Computed values

1. a-InZnO (In:Zn = 1:1), O atom (neighbours Zn at 1.87 Å (which has 4 O), Zn at 2.00 Å (4 O), In at 2.23 Å (5 O), In at 2.40 Å (6 O)), pristine structure from quench run 1, 1 eV line broadening, absolute energy scale set by the measured peak of ZnO: r2SCAN with a full core hole (remark: such values missed their lab check; a learned potential made the glass) energy position of peak 5 of 5 in the O K-edge X-ray absorption near-edge structure 544.0 eV
2. cyclo[C(CHCH)CH(O)CHCHCHCH](ads) + O(ads) → cyclo[C(CHC)CH(O)CHCHCHCH](ads) + OH(ads) on Ru(10-11): harmonic transition-state theory on r2SCAN+rVV10//rev-vdW-DF2 (remark: the same calculation in rev-vdW-DF2 missed its lab check on barriers) log10 of the forward rate constant in s⁻¹ at 200 °C, per site at unit coverages -0.1, log10 of the forward rate constant in s⁻¹ at 300 °C, per site at unit coverages 2.1, log10 of the forward rate constant in s⁻¹ at 400 °C, per site at unit coverages 3.7, log10 of the reverse rate coefficient in s⁻¹ per surface site at 300 °C, for unit coverages of the reacting species 2.8
3. Ta in place of Hf at the 180° domain wall on (010) in polar orthorhombic (Pca21) Hf0.5Zr0.5O2, with the tetragonal pattern kept and the polar layers in register, cations ordered in planes that alternate along c, charge +1, defect at (0, 0, 0) of the non-polar parent's cell, one defect per 53 Å² of wall: r2SCAN+rVV10 shortest bond length of Ta at its most favourable position at the domain wall 1.92 Å, Bader charge of Ta at its most stable site at the domain wall 3.05 e, shortest Ta bond length in the preferred domain 1.92 Å, Bader atomic charge of Ta in the domain where it is most stable 3.04 e
4. rock salt Al0.75Sc0.25N with Zn on 8.33% of the cation sites and Si on 8.33% of the cation sites, stress-free, one quasi-random Al28Sc12Si4Zn4N48 cell: r2SCAN+rVV10 effective coordination number of Si 5.8, average bond length l_av of Si 1.963 Å, effective coordination number of N 5.6, average bond length l_av of N 2.066 Å
5. atomic C on the stepped Mo(321) surface, C coverage 1.8 atoms/nm², lowest-energy site: rev-vdW-DF2 (remark: this method missed its lab check on pure metals) E_ads = E(slab + C) − E(slab) − [E(CH4, gas) − 2 E(H2, gas)] 0.99 eV
6. am-SiO2 with a surface OH concentration of 4.1 per nm², Mo atom (in C8H25MoN4; bonded to 4 N, and to 2 O of the surface) of reacted Mo(NMe2)4 (turned into C8H25MoN4 (with H from the slab, on O)), areal coverage of 0.69 per square nanometer: HSE06 ΔSCF on r2SCAN+rVV10 geometries (remark: not checked against measurements; one small patch, and a learned potential made the glass; the surface is metastable, as it has a lower form; other products may be lower; less sure for a transition metal in a compound) core-level Mo 3d5/2 binding-energy shift (relative to Mo bonded to 4 N in gaseous Mo(NMe2)4) 0.35 eV
7. gas-phase dissociation NiCp(OH) → Ni(OH) + Cp: ωB97M-V//ωB97X-D3(BJ) (remark: not checked against measurements) BDE(0 K) 3.43 eV
8. InGaZnO4 (P2/m), Fe migration by the interstitial mechanism, with its cations ordered, path: the lowest for long-range travel along one line, charge +2: HSE06 (remark: not checked against measurements) E_mig 0.42 eV